According to GGA-PBE, Ge3 O8 Ti1 (No. 71) (remark: doubtful: the cell and its end members may not have kept one structure) has an energy of mixing ΔE_mix (reference states: GeO2 and TiO2, both in space group P42/mnm) of 22.38 meV atom⁻¹.
At the DFT-LDA level, TiGeO4 (I41md) (remark: doubtful: the cell and its end members may not have kept one structure) shows an energy of mixing ΔE_mix (reference states: GeO2 and TiO2, both in space group P42/mnm) of 44.63 meV atom⁻¹.